Simulation summary

In4NiCa in #63, r2SCAN structure, axes a < c < b by r2SCAN + SOC + Boltzmann transport with a constant mean free path (remark: not checked against measurements) → transverse ordinary magnetoresistance Δρ/ρ0 (three-axis mean, B × mean free path = 100 T·nm) 3.7 %, transverse ordinary magnetoresistance Δρ/ρ0 (three-axis mean, B × mean free path = 1000 T·nm) 76 %, orbital Δρ/ρ (B ∥ I, three-axis average, Bℓ = 100 T nm) 1.0 %, orbital Δρ/ρ (B ∥ I, three-axis average, Bℓ = 1000 T nm) 15 %
Ni2SrSb2 in #139, r2SCAN structure by LAK + Boltzmann transport with a constant mean free path (remark: not checked against measurements) → transverse ordinary magnetoresistance Δρ/ρ0 (three-axis mean, B × mean free path = 100 T·nm) 0.71 %, transverse ordinary magnetoresistance Δρ/ρ0 (three-axis mean, B × mean free path = 1000 T·nm) 23 %, orbital Δρ/ρ (B ∥ I, three-axis average, Bℓ = 100 T nm) 0.17 %, orbital Δρ/ρ (B ∥ I, three-axis average, Bℓ = 1000 T nm) 6.3 %
B2 RhY in #221, r2SCAN structure by LAK + Boltzmann transport with a constant mean free path (remark: not checked against measurements) → transverse ordinary magnetoresistance Δρ/ρ0 (three-axis mean, B × mean free path = 100 T·nm) 3.5 %, transverse ordinary magnetoresistance Δρ/ρ0 (three-axis mean, B × mean free path = 1000 T·nm) 65 %, orbital Δρ/ρ (B ∥ I, three-axis average, Bℓ = 100 T nm) 0.30 %, orbital Δρ/ρ (B ∥ I, three-axis average, Bℓ = 1000 T nm) 3.8 %
La2Pd2In in P4/mbm, r2SCAN structure by LAK + Boltzmann transport with a constant mean free path (remark: not checked against measurements) → transverse ordinary magnetoresistance Δρ/ρ0 (three-axis mean, B × mean free path = 100 T·nm) 3.9 %, transverse ordinary magnetoresistance Δρ/ρ0 (three-axis mean, B × mean free path = 1000 T·nm) 74 %, orbital Δρ/ρ (B ∥ I, three-axis average, Bℓ = 100 T nm) 1.8 %, orbital Δρ/ρ (B ∥ I, three-axis average, Bℓ = 1000 T nm) 26 %
CuHf4P in #124, r2SCAN structure by r2SCAN + Boltzmann transport with a constant mean free path (remark: not checked against measurements) → transverse ordinary magnetoresistance Δρ/ρ0 (three-axis mean, B × mean free path = 100 T·nm) 5.6 %, transverse ordinary magnetoresistance Δρ/ρ0 (three-axis mean, B × mean free path = 1000 T·nm) 110 %, orbital Δρ/ρ (B ∥ I, three-axis average, Bℓ = 100 T nm) 2.7 %, orbital Δρ/ρ (B ∥ I, three-axis average, Bℓ = 1000 T nm) 32 %
Al3Ir in P63/mmc, r2SCAN structure by HSE06 + Boltzmann transport with a constant mean free path (remark: not checked against measurements) → transverse ordinary magnetoresistance Δρ/ρ0 (three-axis mean, B × mean free path = 100 T·nm) 0.41 %, transverse ordinary magnetoresistance Δρ/ρ0 (three-axis mean, B × mean free path = 1000 T·nm) 25 %, orbital Δρ/ρ (B ∥ I, three-axis average, Bℓ = 100 T nm) 0.077 %, orbital Δρ/ρ (B ∥ I, three-axis average, Bℓ = 1000 T nm) 2.6 %
Heusler YAu2In in Fm-3m, r2SCAN structure by HSE06 + Boltzmann transport with a constant mean free path (remark: not checked against measurements) → transverse ordinary magnetoresistance Δρ/ρ0 (three-axis mean, B × mean free path = 100 T·nm) 1.5 %, transverse ordinary magnetoresistance Δρ/ρ0 (three-axis mean, B × mean free path = 1000 T·nm) 47 %, orbital Δρ/ρ (B ∥ I, three-axis average, Bℓ = 100 T nm) 1.0 %, orbital Δρ/ρ (B ∥ I, three-axis average, Bℓ = 1000 T nm) 16 %
alpha-gold monoselenide in #12, r2SCAN structure, axes b < c < a by PBEsol + Boltzmann transport with a constant mean free path (remark: not checked against measurements; without dispersion, so weakly bound layers or chains may lie too far apart) → transverse ordinary magnetoresistance Δρ/ρ0 (three-axis mean, B × mean free path = 100 T·nm) 1.3 %, transverse ordinary magnetoresistance Δρ/ρ0 (three-axis mean, B × mean free path = 1000 T·nm) 80 %, orbital Δρ/ρ (B ∥ I, three-axis average, Bℓ = 100 T nm) 0.58 %, orbital Δρ/ρ (B ∥ I, three-axis average, Bℓ = 1000 T nm) 12 %
La4CoCd in F-43m, r2SCAN structure by LAK + Boltzmann transport with a constant mean free path (remark: not checked against measurements) → transverse ordinary magnetoresistance Δρ/ρ0 (three-axis mean, B × mean free path = 100 T·nm) 3.7 %, transverse ordinary magnetoresistance Δρ/ρ0 (three-axis mean, B × mean free path = 1000 T·nm) 90 %, orbital Δρ/ρ (B ∥ I, three-axis average, Bℓ = 100 T nm) 1.3 %, orbital Δρ/ρ (B ∥ I, three-axis average, Bℓ = 1000 T nm) 16 %
Bi2Ir in #14, r2SCAN structure, axes b < a < c by LAK + Boltzmann transport with a constant mean free path (remark: not checked against measurements; without dispersion, so weakly bound layers or chains may lie too far apart; its Fermi surface is small, so slight doping could change this greatly) → transverse ordinary magnetoresistance Δρ/ρ0 (three-axis mean, B × mean free path = 100 T·nm) 5.1 %, transverse ordinary magnetoresistance Δρ/ρ0 (three-axis mean, B × mean free path = 1000 T·nm) 230 %, orbital Δρ/ρ (B ∥ I, three-axis average, Bℓ = 100 T nm) 1.5 %, orbital Δρ/ρ (B ∥ I, three-axis average, Bℓ = 1000 T nm) 20 %
C54 titanium digermanide, r2SCAN structure, axes a < b < c by r2SCAN + Boltzmann transport with a constant mean free path (remark: not checked against measurements) → transverse ordinary magnetoresistance Δρ/ρ0 (three-axis mean, B × mean free path = 100 T·nm) 0.73 %, transverse ordinary magnetoresistance Δρ/ρ0 (three-axis mean, B × mean free path = 1000 T·nm) 27 %, orbital Δρ/ρ (B ∥ I, three-axis average, Bℓ = 100 T nm) 0.33 %, orbital Δρ/ρ (B ∥ I, three-axis average, Bℓ = 1000 T nm) 11 %
L12 Pt3Ti in #221, r2SCAN structure by PBEsol + Boltzmann transport with a constant mean free path (remark: not checked against measurements) → transverse ordinary magnetoresistance Δρ/ρ0 (three-axis mean, B × mean free path = 100 T·nm) 2.5 %, transverse ordinary magnetoresistance Δρ/ρ0 (three-axis mean, B × mean free path = 1000 T·nm) 75 %, orbital Δρ/ρ (B ∥ I, three-axis average, Bℓ = 100 T nm) 0.38 %, orbital Δρ/ρ (B ∥ I, three-axis average, Bℓ = 1000 T nm) 6.1 %
LaRu4P12 in Im-3, r2SCAN structure by LAK + Boltzmann transport with a constant mean free path (remark: not checked against measurements) → transverse ordinary magnetoresistance Δρ/ρ0 (three-axis mean, B × mean free path = 100 T·nm) 0.75 %, transverse ordinary magnetoresistance Δρ/ρ0 (three-axis mean, B × mean free path = 1000 T·nm) 26 %, orbital Δρ/ρ (B ∥ I, three-axis average, Bℓ = 100 T nm) 0.45 %, orbital Δρ/ρ (B ∥ I, three-axis average, Bℓ = 1000 T nm) 15 %
NiNbB in #63, r2SCAN structure, axes c < a < b by LAK + Boltzmann transport with a constant mean free path (remark: not checked against measurements) → transverse ordinary magnetoresistance Δρ/ρ0 (three-axis mean, B × mean free path = 100 T·nm) 1.4 %, transverse ordinary magnetoresistance Δρ/ρ0 (three-axis mean, B × mean free path = 1000 T·nm) 47 %, orbital Δρ/ρ (B ∥ I, three-axis average, Bℓ = 100 T nm) 0.54 %, orbital Δρ/ρ (B ∥ I, three-axis average, Bℓ = 1000 T nm) 11 %
AlTiAu2 in #225, r2SCAN structure by r2SCAN + SOC + Boltzmann transport with a constant mean free path (remark: not checked against measurements; the lattice has imaginary phonons at 295 K in one or more functionals) → transverse ordinary magnetoresistance Δρ/ρ0 (three-axis mean, B × mean free path = 100 T·nm) 0.31 %, transverse ordinary magnetoresistance Δρ/ρ0 (three-axis mean, B × mean free path = 1000 T·nm) 6.2 %, orbital Δρ/ρ (B ∥ I, three-axis average, Bℓ = 100 T nm) 0.19 %, orbital Δρ/ρ (B ∥ I, three-axis average, Bℓ = 1000 T nm) 4.8 %
Au5Sn in R32, r2SCAN structure by HSE06 + Boltzmann transport with a constant mean free path (remark: not checked against measurements) → transverse ordinary magnetoresistance Δρ/ρ0 (three-axis mean, B × mean free path = 100 T·nm) 2.1 %, transverse ordinary magnetoresistance Δρ/ρ0 (three-axis mean, B × mean free path = 1000 T·nm) 50 %, orbital Δρ/ρ (B ∥ I, three-axis average, Bℓ = 100 T nm) 1.1 %, orbital Δρ/ρ (B ∥ I, three-axis average, Bℓ = 1000 T nm) 31 %
B2 CdY, r2SCAN structure by PBEsol + Boltzmann transport with a constant mean free path (remark: not checked against measurements) → transverse ordinary magnetoresistance Δρ/ρ0 (three-axis mean, B × mean free path = 100 T·nm) 1.6 %, transverse ordinary magnetoresistance Δρ/ρ0 (three-axis mean, B × mean free path = 1000 T·nm) 26 %, orbital Δρ/ρ (B ∥ I, three-axis average, Bℓ = 100 T nm) 0.58 %, orbital Δρ/ρ (B ∥ I, three-axis average, Bℓ = 1000 T nm) 9.6 %
CaNi4B in P6/mmm, r2SCAN structure by r2SCAN + Boltzmann transport with a constant mean free path (remark: not checked against measurements) → transverse ordinary magnetoresistance Δρ/ρ0 (three-axis mean, B × mean free path = 100 T·nm) 1.6 %, transverse ordinary magnetoresistance Δρ/ρ0 (three-axis mean, B × mean free path = 1000 T·nm) 45 %, orbital Δρ/ρ (B ∥ I, three-axis average, Bℓ = 100 T nm) 0.44 %, orbital Δρ/ρ (B ∥ I, three-axis average, Bℓ = 1000 T nm) 8.6 %
YRu2P2 in I4/mmm, r2SCAN structure by LAK + Boltzmann transport with a constant mean free path (remark: not checked against measurements) → transverse ordinary magnetoresistance Δρ/ρ0 (three-axis mean, B × mean free path = 100 T·nm) 0.74 %, transverse ordinary magnetoresistance Δρ/ρ0 (three-axis mean, B × mean free path = 1000 T·nm) 17 %, orbital Δρ/ρ (B ∥ I, three-axis average, Bℓ = 100 T nm) 0.42 %, orbital Δρ/ρ (B ∥ I, three-axis average, Bℓ = 1000 T nm) 10 %
Os4BaSb12 skutterudite, r2SCAN structure by PBEsol + Boltzmann transport with a constant mean free path (remark: not checked against measurements) → transverse ordinary magnetoresistance Δρ/ρ0 (three-axis mean, B × mean free path = 100 T·nm) 6.1 %, transverse ordinary magnetoresistance Δρ/ρ0 (three-axis mean, B × mean free path = 1000 T·nm) 110 %, orbital Δρ/ρ (B ∥ I, three-axis average, Bℓ = 100 T nm) 2.5 %, orbital Δρ/ρ (B ∥ I, three-axis average, Bℓ = 1000 T nm) 29 %
Pd5HgAs in P4/mmm, r2SCAN structure by PBEsol + Boltzmann transport with a constant mean free path (remark: not checked against measurements) → transverse ordinary magnetoresistance Δρ/ρ0 (three-axis mean, B × mean free path = 100 T·nm) 1.7 %, transverse ordinary magnetoresistance Δρ/ρ0 (three-axis mean, B × mean free path = 1000 T·nm) 43 %, orbital Δρ/ρ (B ∥ I, three-axis average, Bℓ = 100 T nm) 0.75 %, orbital Δρ/ρ (B ∥ I, three-axis average, Bℓ = 1000 T nm) 18 %
L12 Pt3Lu in #221, r2SCAN structure by HSE06 + Boltzmann transport with a constant mean free path (remark: not checked against measurements) → transverse ordinary magnetoresistance Δρ/ρ0 (three-axis mean, B × mean free path = 100 T·nm) 0.85 %, transverse ordinary magnetoresistance Δρ/ρ0 (three-axis mean, B × mean free path = 1000 T·nm) 24 %, orbital Δρ/ρ (B ∥ I, three-axis average, Bℓ = 100 T nm) 0.52 %, orbital Δρ/ρ (B ∥ I, three-axis average, Bℓ = 1000 T nm) 22 %
LaPd5 in P6/mmm, r2SCAN structure by r2SCAN + SOC + Boltzmann transport with a constant mean free path (remark: not checked against measurements) → transverse ordinary magnetoresistance Δρ/ρ0 (three-axis mean, B × mean free path = 100 T·nm) 2.7 %, transverse ordinary magnetoresistance Δρ/ρ0 (three-axis mean, B × mean free path = 1000 T·nm) 58 %, orbital Δρ/ρ (B ∥ I, three-axis average, Bℓ = 100 T nm) 1.5 %, orbital Δρ/ρ (B ∥ I, three-axis average, Bℓ = 1000 T nm) 25 %
Cu3AsSe4 in I-42m, r2SCAN structure by r2SCAN + SOC + Boltzmann transport with a constant mean free path (remark: not checked against measurements) → transverse ordinary magnetoresistance Δρ/ρ0 (three-axis mean, B × mean free path = 100 T·nm) 2.0 %, transverse ordinary magnetoresistance Δρ/ρ0 (three-axis mean, B × mean free path = 1000 T·nm) 69 %, orbital Δρ/ρ (B ∥ I, three-axis average, Bℓ = 100 T nm) 1.5 %, orbital Δρ/ρ (B ∥ I, three-axis average, Bℓ = 1000 T nm) 25 %